Calculated properties

When a surface Ta atom (bonded to 5 N, and to C of the adsorbate; 0.6 Å below the adsorbate-free surface's top heavy atom; one of 2 alike) beside intact adsorbed CoCp2 on clean c-TaN(100) with a distorted structure (θ = 0.65 nm⁻²) is calculated with RPBE ΔSCF on r2SCAN+rVV10 geometries (remark: its lab check passed, but had no case like this; the thin slab distorts; the surface is metastable, as it has a lower form; partly dissociated, with a bond stretched by over 18%; the slab is probably too thin, so it may be 0.4 eV off), the tantalum 4f7/2 core-electron binding energy shift (ΔCEBE) from the same level in the substrate is -0.25 eV.